Relaxed structures from a DFT study of vanadium on Mo's site beside O on Se's site in free-standing monolayer 2H-MoSe2

They can include metastable forms and reference structures, such as a clean host or a free molecule. Learned potentials proposed many of the starting structures, and made any amorphous part.

A slab (Mo35OSe71V, net moment 1 μB), relaxed in HSE06:
108
Lattice="19.6876 0 0 -9.8438 17.05 0 0 0 19" pbc="T T F"
Se 0 1.873 7.709
Se 3.28 1.908 7.92
Se 16.408 1.908 7.92
Se -1.649 4.721 7.919
Se 1.649 4.721 7.919
Se 0 7.582 7.948
Se 6.56 1.898 7.978
Se 9.844 1.899 7.989
Se 13.128 1.898 7.978
Se 4.93 4.74 7.963
Se 8.206 4.737 7.988
Se 11.482 4.737 7.989
Se 14.757 4.74 7.963
Se -3.283 7.572 7.969
Se 3.284 7.572 7.969
Se 6.565 7.579 7.986
Se 9.844 7.579 7.995
Se 13.123 7.579 7.987
Se -4.924 10.417 7.987
Se -1.642 10.42 7.977
Se 1.642 10.42 7.977
Se 4.924 10.417 7.987
Se 8.204 10.421 7.989
Se 11.483 10.421 7.989
Se -6.552 13.258 7.967
Se -3.279 13.262 7.982
Se 0 13.262 7.982
Se 3.279 13.262 7.982
Se 6.552 13.258 7.967
Se 9.844 13.271 7.981
Se -8.236 16.127 7.984
Se -4.914 16.103 7.957
Se -1.637 16.106 7.981
Se 1.638 16.106 7.981
Se 4.914 16.103 7.958
Se 8.236 16.127 7.985
V 0 0.2 9.539
Mo -1.544 2.779 9.5
Mo 1.545 2.779 9.5
Mo 3.282 0.027 9.583
Mo 6.556 0.001 9.623
Mo 9.844 0.002 9.634
Mo 13.132 0.001 9.623
Mo 16.406 0.027 9.583
Mo 4.894 2.849 9.607
Mo 8.196 2.843 9.636
Mo 11.492 2.843 9.636
Mo 14.793 2.849 9.607
Mo 0 5.66 9.568
Mo 3.272 5.659 9.601
Mo 6.558 5.682 9.632
Mo 9.844 5.683 9.642
Mo 13.13 5.682 9.632
Mo 16.416 5.659 9.601
Mo -4.917 8.516 9.631
Mo -1.637 8.512 9.614
Mo 1.637 8.512 9.614
Mo 4.917 8.516 9.631
Mo 8.201 8.528 9.642
Mo 11.487 8.528 9.642
Mo -6.565 11.374 9.635
Mo -3.28 11.365 9.631
Mo 0 11.363 9.628
Mo 3.281 11.365 9.631
Mo 6.565 11.375 9.635
Mo 9.844 11.375 9.637
Mo -8.178 14.209 9.617
Mo -4.928 14.216 9.623
Mo -1.64 14.212 9.631
Mo 1.641 14.212 9.631
Mo 4.928 14.216 9.623
Mo 8.178 14.209 9.617
O 0 1.862 10.481
Se 3.181 1.911 11.222
Se 16.506 1.911 11.223
Se -1.595 4.645 11.207
Se 1.596 4.645 11.207
Se 0 7.536 11.248
Se -8.272 16.194 11.179
Se 8.272 16.194 11.18
Se 6.529 1.898 11.269
Se 9.844 1.897 11.284
Se 13.158 1.898 11.269
Se 4.898 4.727 11.267
Se 8.195 4.734 11.288
Se 11.492 4.734 11.288
Se 14.789 4.727 11.268
Se -3.264 7.546 11.265
Se 3.264 7.546 11.265
Se 6.554 7.573 11.286
Se 9.844 7.579 11.291
Se 13.134 7.573 11.286
Se -4.919 10.415 11.28
Se -1.638 10.404 11.273
Se 1.638 10.404 11.273
Se 4.919 10.415 11.28
Se 8.203 10.428 11.289
Se 11.485 10.428 11.289
Se -6.558 13.278 11.285
Se -3.285 13.266 11.276
Se 0 13.259 11.279
Se 3.286 13.266 11.276
Se 6.558 13.278 11.285
Se 9.844 13.294 11.268
Se -4.948 16.124 11.262
Se -1.648 16.108 11.28
Se 1.648 16.108 11.28
Se 4.948 16.124 11.262

A slab (Mo35OSe71V, charge +2, net moment 1 μB), relaxed in HSE06:
108
Lattice="19.6876 0 0 -9.8438 17.05 0 0 0 19" pbc="T T F"
Se 0.005 1.895 7.706
Se 3.284 1.91 7.909
Se 16.418 1.897 7.934
Se -1.651 4.746 7.901
Se 1.657 4.729 7.918
Se 0.005 7.586 7.94
Se 4.899 16.092 7.944
Se 6.563 1.904 7.974
Se 9.844 1.899 7.984
Se 13.126 1.9 7.977
Se 4.934 4.74 7.961
Se 8.205 4.739 7.985
Se 11.484 4.74 7.985
Se 14.759 4.737 7.952
Se -3.283 7.577 7.967
Se 3.285 7.576 7.964
Se 6.567 7.581 7.983
Se 9.845 7.577 7.992
Se 13.12 7.577 7.98
Se -4.925 10.417 7.983
Se -1.644 10.421 7.97
Se 1.644 10.422 7.973
Se 4.928 10.414 7.984
Se 8.204 10.419 7.989
Se 11.484 10.42 7.98
Se -6.555 13.255 7.957
Se -3.278 13.265 7.975
Se 0.001 13.261 7.977
Se 3.278 13.26 7.984
Se 6.552 13.254 7.96
Se 9.841 13.266 7.975
Se -8.222 16.12 7.962
Se -4.913 16.105 7.957
Se -1.64 16.107 7.975
Se 1.635 16.109 7.977
Se 8.221 16.12 7.996
V 0.031 0.168 9.538
Mo -1.518 2.824 9.495
Mo 1.551 2.777 9.497
Mo 3.275 0.036 9.58
Mo 6.558 0.007 9.621
Mo 9.841 0.002 9.633
Mo 4.89 2.844 9.607
Mo 8.199 2.846 9.635
Mo 11.488 2.846 9.635
Mo 14.796 2.851 9.606
Mo -0.004 5.664 9.564
Mo 3.28 5.667 9.601
Mo 6.559 5.685 9.633
Mo 9.844 5.681 9.642
Mo 13.138 5.68 9.63
Mo 16.412 5.655 9.597
Mo -1.629 8.515 9.612
Mo 1.638 8.515 9.613
Mo 4.919 8.514 9.632
Mo 8.202 8.526 9.642
Mo 11.489 8.531 9.64
Mo 14.765 8.514 9.628
Mo -6.57 11.376 9.631
Mo -3.28 11.369 9.628
Mo -0.002 11.36 9.626
Mo 3.285 11.36 9.631
Mo 6.563 11.38 9.636
Mo 9.85 11.371 9.634
Mo -8.175 14.216 9.61
Mo -4.934 14.21 9.618
Mo -1.639 14.213 9.629
Mo 1.636 14.217 9.63
Mo 4.934 14.219 9.624
Mo 8.176 14.194 9.618
Mo 3.292 17.048 9.623
Mo 6.522 17.044 9.595
O -0.015 1.877 10.468
Se 3.181 1.91 11.23
Se 16.512 1.903 11.209
Se 1.601 4.649 11.202
Se -1.596 4.663 11.214
Se -8.26 16.184 11.189
Se 8.257 16.189 11.185
Se 6.532 1.902 11.272
Se 9.844 1.896 11.287
Se 13.156 1.901 11.269
Se 4.901 4.726 11.269
Se 8.195 4.735 11.292
Se 11.495 4.737 11.289
Se 14.792 4.726 11.272
Se -3.263 7.55 11.26
Se 0.003 7.538 11.251
Se 3.264 7.55 11.27
Se 6.557 7.575 11.291
Se 9.847 7.578 11.293
Se 13.132 7.572 11.288
Se -4.92 10.416 11.277
Se -1.641 10.405 11.275
Se 1.639 10.406 11.275
Se 4.922 10.412 11.285
Se 8.204 10.427 11.289
Se 11.487 10.428 11.292
Se -6.562 13.277 11.285
Se -3.287 13.27 11.276
Se -0.001 13.257 11.28
Se 3.283 13.264 11.275
Se 6.559 13.275 11.294
Se 9.847 13.291 11.267
Se -4.949 16.124 11.255
Se -1.652 16.108 11.282
Se 1.644 16.111 11.282
Se 4.926 16.109 11.282

A slab (Mo35OSe71V, charge -1), relaxed in r2SCAN+rVV10:
108
Lattice="19.822 0 0 -9.911 17.1663 0 0 0 19" pbc="T T F"
Se 0 1.874 7.696
Se 3.295 1.921 7.915
Se 16.528 1.921 7.914
Se -1.656 4.75 7.915
Se 1.657 4.75 7.916
Se 0 7.632 7.947
Se -8.309 16.236 7.947
Se -4.958 16.209 7.945
Se 4.958 16.209 7.944
Se 8.31 16.236 7.947
Se 6.601 1.91 7.971
Se 9.911 1.909 7.984
Se 13.221 1.91 7.97
Se 4.96 4.772 7.96
Se 8.26 4.769 7.988
Se 11.562 4.769 7.987
Se 14.862 4.772 7.96
Se -3.304 7.623 7.969
Se 3.304 7.623 7.969
Se 6.608 7.632 7.987
Se 9.911 7.631 7.994
Se 13.214 7.631 7.987
Se -4.958 10.49 7.984
Se -1.654 10.49 7.975
Se 1.653 10.489 7.975
Se 4.958 10.49 7.983
Se 8.259 10.492 7.988
Se 11.563 10.492 7.988
Se -3.306 13.35 7.977
Se 3.306 13.35 7.976
Se 9.911 13.348 7.96
Se -6.616 13.358 7.967
Se 0 13.35 7.977
Se 6.616 13.358 7.966
Se -1.653 16.213 7.976
Se 1.652 16.213 7.975
V 0 0.154 9.504
Mo -1.54 2.792 9.499
Mo 1.54 2.792 9.499
Mo 3.289 0.018 9.572
Mo 6.592 -0.002 9.621
Mo 9.911 0 9.634
Mo 16.533 0.018 9.571
Mo 4.926 2.866 9.607
Mo 8.25 2.858 9.637
Mo 11.572 2.858 9.637
Mo 14.896 2.866 9.606
Mo -3.29 5.696 9.606
Mo 0 5.697 9.572
Mo 3.29 5.696 9.607
Mo 6.599 5.719 9.637
Mo 9.911 5.721 9.647
Mo 13.223 5.719 9.637
Mo -4.948 8.577 9.637
Mo -1.647 8.57 9.62
Mo 1.647 8.57 9.621
Mo 4.948 8.577 9.637
Mo 8.257 8.585 9.648
Mo 11.565 8.585 9.648
Mo -3.304 11.442 9.635
Mo 0 11.44 9.632
Mo 3.304 11.442 9.634
Mo -6.607 11.456 9.638
Mo 6.607 11.456 9.638
Mo 9.911 11.454 9.638
Mo -4.966 14.316 9.621
Mo -1.654 14.305 9.632
Mo 1.654 14.305 9.632
Mo 4.966 14.316 9.62
Mo 8.277 14.319 9.608
Mo 11.545 14.319 9.608
Mo 3.319 17.164 9.62
O -0.001 1.859 10.484
Se 3.195 1.913 11.219
Se 16.627 1.913 11.219
Se -1.603 4.667 11.219
Se 1.603 4.668 11.219
Se -8.356 16.325 11.186
Se 8.357 16.326 11.184
Se 6.569 1.906 11.276
Se 9.911 1.905 11.291
Se 13.254 1.906 11.275
Se 4.927 4.754 11.277
Se 8.249 4.763 11.297
Se 11.573 4.762 11.297
Se 14.895 4.754 11.277
Se -3.285 7.597 11.277
Se 0 7.584 11.261
Se 3.285 7.597 11.277
Se 6.597 7.626 11.297
Se 9.911 7.631 11.304
Se 13.225 7.625 11.297
Se -4.954 10.492 11.292
Se -1.65 10.477 11.284
Se 1.65 10.477 11.284
Se 4.954 10.492 11.292
Se 8.257 10.504 11.297
Se 11.564 10.504 11.297
Se -6.627 13.387 11.281
Se -3.315 13.359 11.283
Se 0 13.35 11.288
Se 3.315 13.359 11.283
Se 6.628 13.387 11.28
Se 9.911 13.383 11.281
Se -5 16.234 11.263
Se -1.665 16.216 11.284
Se 1.666 16.216 11.283
Se 5 16.234 11.262

A slab (Mo35OSe71V, charge -1, net moment 2 μB), relaxed in r2SCAN+rVV10:
108
Lattice="19.822 0 0 -9.911 17.1663 0 0 0 19" pbc="T T F"
Se 0 1.935 7.682
Se 3.29 1.927 7.924
Se 16.532 1.927 7.924
Se -1.664 4.781 7.919
Se 1.664 4.782 7.919
Se 6.599 1.91 7.987
Se 9.91 1.911 7.999
Se 13.222 1.91 7.986
Se 4.96 4.774 7.973
Se 8.26 4.768 8.001
Se 11.561 4.767 8.001
Se 14.861 4.774 7.973
Se -3.305 7.634 7.976
Se 3.305 7.634 7.977
Se 6.608 7.629 8.001
Se 9.911 7.628 8.01
Se 13.213 7.629 8.001
Se 0 7.65 7.954
Se -4.952 10.485 7.997
Se -1.652 10.498 7.985
Se 1.651 10.498 7.985
Se 4.951 10.485 7.997
Se 8.257 10.486 8.005
Se 11.564 10.486 8.004
Se -6.582 13.331 7.966
Se 6.582 13.331 7.966
Se -3.299 13.353 7.991
Se -0.001 13.356 7.99
Se 3.298 13.353 7.991
Se 9.911 13.35 7.995
Se -8.293 16.2 7.984
Se -4.955 16.211 7.964
Se -1.651 16.216 7.988
Se 1.65 16.216 7.988
Se 4.955 16.212 7.963
Se 8.295 16.201 7.985
V 0.002 0.27 9.515
Mo -1.547 2.834 9.506
Mo 1.547 2.836 9.506
Mo 3.293 0.027 9.585
Mo 6.597 -0.001 9.636
Mo 9.91 0.001 9.65
Mo 16.528 0.028 9.586
Mo 4.921 2.868 9.62
Mo 14.901 2.868 9.619
Mo -3.294 5.713 9.616
Mo 0 5.718 9.577
Mo 3.293 5.713 9.616
Mo -1.648 8.58 9.63
Mo 1.647 8.58 9.63
Mo -3.3 11.445 9.648
Mo 0 11.446 9.644
Mo 3.299 11.444 9.648
Mo -8.211 14.261 9.633
Mo -4.962 14.307 9.636
Mo -1.65 14.311 9.647
Mo 1.649 14.311 9.646
Mo 4.962 14.308 9.636
Mo 8.211 14.261 9.633
Mo 3.314 17.165 9.635
Mo 8.249 2.859 9.652
Mo 11.572 2.858 9.652
Mo 6.6 5.718 9.65
Mo 9.911 5.718 9.662
Mo 13.221 5.718 9.65
Mo -4.946 8.575 9.65
Mo 4.946 8.576 9.651
Mo 8.255 8.581 9.663
Mo 11.566 8.582 9.663
Mo -6.599 11.445 9.654
Mo 6.598 11.445 9.654
Mo 9.911 11.442 9.658
O 0 1.951 10.506
Se 3.182 1.924 11.231
Se 16.639 1.924 11.231
Se -1.606 4.696 11.227
Se 1.606 4.697 11.228
Se -8.346 16.284 11.172
Se 8.347 16.287 11.171
Se 6.565 1.908 11.289
Se 9.91 1.907 11.306
Se 13.256 1.908 11.288
Se 4.925 4.758 11.288
Se 8.248 4.762 11.312
Se 11.573 4.761 11.312
Se 14.897 4.757 11.287
Se -3.283 7.605 11.291
Se -0.001 7.598 11.27
Se 3.282 7.605 11.291
Se 6.595 7.622 11.312
Se 9.911 7.627 11.318
Se 13.226 7.622 11.311
Se -4.945 10.484 11.307
Se -1.648 10.482 11.298
Se 1.647 10.482 11.298
Se 4.944 10.484 11.307
Se 8.253 10.495 11.314
Se 11.567 10.495 11.314
Se -6.588 13.355 11.317
Se -3.307 13.361 11.298
Se 0 13.354 11.303
Se 3.306 13.361 11.297
Se 6.588 13.356 11.318
Se 9.911 13.38 11.288
Se -4.998 16.237 11.274
Se -1.664 16.219 11.301
Se 1.663 16.22 11.301
Se 4.998 16.237 11.274

A slab (Mo35OSe71V, charge -1), relaxed in HSE06:
108
Lattice="19.6876 0 0 -9.8438 17.05 0 0 0 19" pbc="T T F"
Se 0 1.862 7.712
Se 3.272 1.908 7.92
Se 16.416 1.908 7.921
Se -1.644 4.716 7.922
Se 1.644 4.717 7.922
Se -4.925 16.1 7.947
Se 4.926 16.1 7.947
Se 6.556 1.897 7.972
Se 9.844 1.897 7.984
Se 13.132 1.897 7.972
Se 4.926 4.74 7.962
Se 8.204 4.737 7.987
Se 11.484 4.737 7.987
Se 14.762 4.74 7.962
Se -3.281 7.571 7.971
Se 0 7.58 7.951
Se 3.282 7.571 7.971
Se 6.563 7.58 7.986
Se 9.844 7.58 7.993
Se 13.125 7.58 7.987
Se -4.925 10.42 7.984
Se -1.642 10.419 7.977
Se 1.642 10.419 7.977
Se 4.925 10.42 7.984
Se 8.202 10.421 7.988
Se 11.485 10.42 7.988
Se -6.573 13.269 7.969
Se -3.285 13.261 7.978
Se 0 13.261 7.978
Se 3.285 13.261 7.978
Se 6.573 13.269 7.969
Se 9.844 13.255 7.961
Se -8.258 16.13 7.956
Se -1.642 16.104 7.977
Se 1.642 16.104 7.977
Se 8.258 16.13 7.957
V 0.001 0.158 9.506
Mo -1.533 2.774 9.502
Mo 1.533 2.774 9.502
Mo 3.268 0.019 9.57
Mo 6.547 -0.001 9.615
Mo 9.844 0 9.628
Mo 13.141 -0.001 9.615
Mo 16.419 0.019 9.57
Mo 4.894 2.849 9.602
Mo 8.195 2.84 9.63
Mo 11.493 2.84 9.63
Mo 14.794 2.849 9.602
Mo 0 5.66 9.572
Mo 3.27 5.657 9.602
Mo 6.555 5.681 9.63
Mo 9.844 5.682 9.639
Mo 13.133 5.681 9.63
Mo 16.418 5.657 9.602
Mo -4.915 8.519 9.63
Mo -1.636 8.513 9.615
Mo 1.636 8.513 9.615
Mo 4.916 8.519 9.63
Mo 8.201 8.526 9.639
Mo 11.487 8.527 9.639
Mo -6.563 11.378 9.631
Mo -3.282 11.365 9.628
Mo 0 11.364 9.626
Mo 3.282 11.365 9.628
Mo 6.563 11.378 9.631
Mo 9.844 11.374 9.631
Mo -4.933 14.22 9.615
Mo -1.643 14.209 9.626
Mo 1.643 14.209 9.626
Mo 4.934 14.22 9.615
Mo 8.225 14.218 9.604
Mo 11.462 14.218 9.604
O 0 1.848 10.481
Se 3.179 1.901 11.211
Se 16.509 1.9 11.211
Se -1.594 4.64 11.21
Se 1.595 4.64 11.21
Se 0 7.536 11.25
Se -8.301 16.214 11.174
Se 8.302 16.214 11.174
Se 6.525 1.894 11.262
Se 9.844 1.893 11.277
Se 13.162 1.894 11.262
Se 4.897 4.723 11.265
Se 8.194 4.731 11.282
Se 11.494 4.731 11.282
Se 14.791 4.723 11.265
Se -3.264 7.546 11.264
Se 3.264 7.546 11.264
Se 6.553 7.574 11.283
Se 9.844 7.579 11.288
Se 13.135 7.574 11.283
Se -4.921 10.421 11.278
Se -1.639 10.407 11.271
Se 1.639 10.407 11.271
Se 4.921 10.421 11.278
Se 8.202 10.431 11.282
Se 11.486 10.431 11.282
Se -6.584 13.295 11.267
Se -3.293 13.269 11.269
Se 0 13.261 11.274
Se 3.294 13.269 11.269
Se 6.584 13.295 11.267
Se 9.844 13.287 11.27
Se -4.965 16.123 11.252
Se -1.654 16.107 11.27
Se 1.654 16.107 11.27
Se 4.965 16.123 11.252

A slab (Mo35OSe71V, charge -2, net moment 1 μB), relaxed in r2SCAN+rVV10:
108
Lattice="19.822 0 0 -9.911 17.1663 0 0 0 19" pbc="T T F"
Se 0 1.889 7.694
Se 3.293 1.921 7.92
Se 16.529 1.922 7.92
Se -1.659 4.759 7.918
Se 1.659 4.759 7.918
Se 6.6 1.91 7.978
Se 9.911 1.91 7.991
Se 13.221 1.91 7.978
Se 4.958 4.774 7.968
Se 8.259 4.769 7.995
Se 11.562 4.769 7.995
Se 14.863 4.774 7.968
Se -3.304 7.627 7.973
Se 0 7.638 7.952
Se 3.303 7.627 7.973
Se 6.608 7.632 7.994
Se 9.911 7.633 8.001
Se 13.214 7.632 7.994
Se -4.956 10.492 7.99
Se -1.653 10.493 7.981
Se 1.653 10.493 7.981
Se 4.956 10.492 7.99
Se 8.257 10.493 7.996
Se 11.565 10.493 7.996
Se 9.911 13.346 7.966
Se -6.611 13.355 7.97
Se -3.304 13.352 7.983
Se 0 13.354 7.982
Se 3.304 13.352 7.983
Se 6.611 13.355 7.97
Se -8.306 16.23 7.957
Se -4.957 16.21 7.952
Se -1.653 16.214 7.983
Se 1.653 16.214 7.983
Se 4.957 16.21 7.952
Se 8.305 16.23 7.957
V 0 0.17 9.507
Mo -1.541 2.803 9.5
Mo 1.541 2.804 9.5
Mo 3.292 0.021 9.576
Mo 6.592 -0.001 9.626
Mo 9.911 0.001 9.64
Mo 13.23 -0.001 9.626
Mo 16.53 0.02 9.576
Mo 4.924 2.865 9.612
Mo 8.25 2.857 9.643
Mo 11.572 2.857 9.643
Mo 14.897 2.865 9.612
Mo -3.289 5.704 9.61
Mo 0 5.703 9.574
Mo 3.288 5.704 9.61
Mo 6.599 5.72 9.642
Mo 13.223 5.72 9.642
Mo -4.945 8.578 9.642
Mo -1.648 8.573 9.624
Mo 1.648 8.573 9.624
Mo 4.945 8.578 9.642
Mo -3.302 11.445 9.639
Mo 0 11.445 9.636
Mo 3.302 11.445 9.639
Mo -6.603 11.458 9.642
Mo 6.603 11.459 9.642
Mo 9.911 11.454 9.643
Mo -4.966 14.314 9.625
Mo -1.653 14.306 9.637
Mo 1.652 14.306 9.637
Mo 4.965 14.314 9.625
Mo 8.271 14.303 9.613
Mo 11.551 14.303 9.613
Mo 9.911 5.723 9.652
Mo 8.257 8.586 9.652
Mo 11.565 8.586 9.652
O 0 1.88 10.481
Se 3.19 1.915 11.22
Se 16.632 1.915 11.221
Se -1.604 4.675 11.22
Se 1.604 4.675 11.219
Se -8.356 16.318 11.183
Se 8.355 16.318 11.183
Se 6.567 1.906 11.279
Se 9.911 1.906 11.295
Se 13.254 1.906 11.279
Se 4.925 4.756 11.278
Se 8.248 4.763 11.299
Se 11.573 4.763 11.299
Se 14.897 4.756 11.278
Se -3.283 7.6 11.28
Se 0 7.588 11.261
Se 3.283 7.601 11.28
Se 6.597 7.626 11.299
Se 9.911 7.633 11.306
Se 13.225 7.626 11.299
Se -4.952 10.493 11.295
Se -1.649 10.479 11.286
Se 1.649 10.479 11.286
Se 4.952 10.493 11.295
Se 8.255 10.505 11.299
Se 11.566 10.505 11.299
Se -6.623 13.384 11.287
Se -3.314 13.361 11.286
Se 0 13.353 11.292
Se 3.314 13.361 11.286
Se 6.623 13.384 11.287
Se 9.911 13.382 11.285
Se -5 16.235 11.265
Se -1.666 16.217 11.287
Se 1.666 16.217 11.287
Se 5 16.235 11.265

A slab (Mo35OSe71V, charge -2, net moment 3 μB), relaxed in r2SCAN+rVV10:
108
Lattice="19.822 0 0 -9.911 17.1663 0 0 0 19" pbc="T T F"
Se 0 1.942 7.661
Se 3.292 1.926 7.91
Se 16.53 1.925 7.91
Se -1.664 4.783 7.902
Se 1.664 4.783 7.902
Se 0.001 7.647 7.939
Se -6.538 13.313 7.916
Se 6.539 13.313 7.917
Se 6.6 1.911 7.974
Se 9.911 1.913 7.987
Se 13.222 1.91 7.973
Se 4.961 4.777 7.961
Se 8.26 4.773 7.989
Se 11.561 4.773 7.988
Se 14.86 4.777 7.96
Se -3.302 7.631 7.961
Se 3.303 7.631 7.962
Se 6.609 7.637 7.988
Se 9.911 7.641 7.999
Se 13.213 7.637 7.986
Se -4.943 10.479 7.984
Se -1.647 10.492 7.969
Se 1.649 10.492 7.97
Se 4.943 10.479 7.986
Se 8.258 10.506 7.993
Se 11.563 10.507 7.992
Se -3.283 13.347 7.975
Se 0.001 13.35 7.974
Se 3.284 13.347 7.977
Se 9.911 13.408 8.02
Se -8.296 16.202 7.974
Se -4.951 16.206 7.95
Se -1.649 16.215 7.975
Se 1.649 16.215 7.976
Se 4.951 16.206 7.951
Se 8.296 16.201 7.975
V 0 0.283 9.495
Mo -1.545 2.841 9.488
Mo 1.545 2.841 9.488
Mo 3.301 0.028 9.569
Mo 9.911 0.002 9.636
Mo 16.521 0.028 9.57
Mo 4.923 2.87 9.604
Mo 8.249 2.863 9.638
Mo 11.573 2.863 9.638
Mo 14.899 2.871 9.604
Mo -3.291 5.715 9.601
Mo 0 5.717 9.562
Mo 3.291 5.714 9.602
Mo 6.601 5.724 9.637
Mo 9.911 5.726 9.648
Mo 13.221 5.725 9.635
Mo -4.94 8.572 9.635
Mo -1.646 8.576 9.616
Mo 1.646 8.577 9.617
Mo 4.94 8.572 9.637
Mo 8.253 8.595 9.649
Mo 11.569 8.595 9.648
Mo -3.288 11.439 9.633
Mo 0 11.441 9.63
Mo 3.289 11.439 9.635
Mo -6.582 11.451 9.638
Mo 6.582 11.451 9.64
Mo 9.911 11.456 9.642
Mo -8.094 14.251 9.617
Mo -4.944 14.292 9.621
Mo -1.641 14.305 9.632
Mo 1.641 14.305 9.632
Mo 4.944 14.292 9.622
Mo 8.095 14.25 9.618
Mo -3.311 17.163 9.621
Mo 3.312 17.163 9.621
O -0.001 1.963 10.491
Se -8.351 16.287 11.147
Se 8.351 16.287 11.147
Se 3.184 1.922 11.211
Se 16.637 1.923 11.211
Se -1.606 4.697 11.213
Se 1.605 4.696 11.213
Se 9.912 13.435 11.231
Se 6.565 1.908 11.272
Se 9.911 1.91 11.291
Se 13.257 1.908 11.272
Se 4.925 4.759 11.272
Se 8.249 4.767 11.297
Se 11.573 4.768 11.296
Se 14.896 4.76 11.271
Se -3.28 7.602 11.277
Se 0 7.593 11.255
Se 3.28 7.602 11.278
Se 6.596 7.63 11.297
Se 9.911 7.64 11.3
Se 13.226 7.63 11.296
Se -4.936 10.479 11.29
Se -1.644 10.475 11.285
Se 1.643 10.475 11.286
Se 4.937 10.479 11.292
Se 8.256 10.515 11.297
Se 11.567 10.515 11.296
Se -6.543 13.338 11.337
Se 0 13.348 11.291
Se 6.544 13.338 11.339
Se -3.291 13.354 11.284
Se 3.291 13.355 11.285
Se -4.994 16.23 11.256
Se -1.662 16.218 11.285
Se 1.662 16.218 11.285
Se 4.994 16.231 11.257

A slab (Mo35OSe71V, charge +1), relaxed in rev-vdW-DF2:
108
Lattice="19.8217 0 0 -9.9108 17.1661 0 0 0 19" pbc="T T F"
Se -0.001 1.867 7.686
Se 3.312 1.92 7.896
Se 16.509 1.919 7.897
Se -1.659 4.75 7.901
Se 1.659 4.75 7.901
Se 4.966 4.773 7.942
Se 14.855 4.773 7.941
Se -3.308 7.624 7.945
Se 0.001 7.636 7.924
Se 3.308 7.624 7.946
Se -1.652 10.492 7.95
Se -6.598 13.349 7.943
Se 6.598 13.349 7.946
Se -4.947 16.215 7.936
Se 4.947 16.214 7.939
Se 6.607 1.91 7.957
Se 9.911 1.913 7.967
Se 13.215 1.909 7.958
Se 8.263 4.769 7.964
Se 11.558 4.769 7.964
Se 6.609 7.629 7.962
Se 9.91 7.631 7.972
Se 13.212 7.629 7.96
Se -4.96 10.49 7.963
Se 1.654 10.492 7.951
Se 4.96 10.491 7.966
Se 8.264 10.493 7.968
Se 11.556 10.493 7.966
Se -3.303 13.352 7.956
Se 0.001 13.356 7.959
Se 3.304 13.352 7.959
Se 9.91 13.373 7.956
Se -8.297 16.238 7.976
Se -1.646 16.215 7.954
Se 1.647 16.215 7.955
Se 8.295 16.238 7.978
Mo -1.57 2.788 9.501
Mo 1.569 2.788 9.5
Mo 3.302 0.026 9.585
Mo 9.911 0.001 9.635
Mo 13.213 -0.002 9.626
Mo 16.519 0.027 9.587
V 0 0.217 9.563
Mo 4.929 2.87 9.609
Mo 8.251 2.863 9.637
Mo 11.571 2.864 9.637
Mo 14.893 2.87 9.61
Mo -3.29 5.697 9.601
Mo 0 5.703 9.57
Mo 3.29 5.697 9.602
Mo 6.606 5.721 9.633
Mo 9.911 5.722 9.643
Mo 13.215 5.721 9.632
Mo -1.65 8.572 9.612
Mo 1.651 8.572 9.613
Mo 4.953 8.575 9.632
Mo 8.254 8.586 9.642
Mo 11.568 8.586 9.641
Mo 14.869 8.575 9.63
Mo -3.301 11.443 9.629
Mo 0 11.441 9.626
Mo 3.301 11.443 9.632
Mo 6.618 11.453 9.637
Mo 9.911 11.468 9.64
Mo 13.204 11.453 9.634
Mo -8.232 14.299 9.624
Mo -4.963 14.315 9.622
Mo -1.655 14.31 9.63
Mo 1.655 14.31 9.631
Mo 4.963 14.315 9.625
Mo 8.233 14.3 9.626
Mo -3.302 17.164 9.624
O -0.001 1.863 10.488
Se -1.606 4.677 11.227
Se 1.605 4.676 11.227
Se -8.326 16.299 11.198
Se 8.325 16.3 11.2
Se 3.211 1.926 11.251
Se 6.577 1.909 11.293
Se 9.91 1.91 11.307
Se 13.244 1.91 11.294
Se 16.61 1.927 11.252
Se 4.934 4.762 11.291
Se 8.253 4.766 11.313
Se 11.569 4.767 11.313
Se 14.887 4.763 11.291
Se -3.288 7.601 11.287
Se 0 7.593 11.272
Se 3.287 7.6 11.288
Se 6.598 7.624 11.312
Se 9.911 7.632 11.314
Se 13.224 7.625 11.311
Se -4.954 10.488 11.3
Se -1.648 10.476 11.296
Se 1.648 10.476 11.297
Se 4.954 10.488 11.303
Se 8.262 10.497 11.313
Se 11.561 10.498 11.312
Se -6.598 13.364 11.311
Se -3.309 13.355 11.299
Se 0 13.351 11.3
Se 3.308 13.356 11.301
Se 6.599 13.364 11.314
Se 9.912 13.39 11.302
Se -4.977 16.235 11.284
Se -1.656 16.216 11.306
Se 1.655 16.216 11.307
Se 4.976 16.235 11.287
